formula; space group; functional; V/N [Å3/atom]
TcCd₃₁Te₂₄Se₈; Cmm2; r2SCAN+rVV10; 33
AlCoO₂; R3̄m; r2SCAN; 10
V₁₁IrMg₆O₃₆; Cm; r2SCAN; 11
ZnPt₂Co; I4/mmm; r2SCAN; 14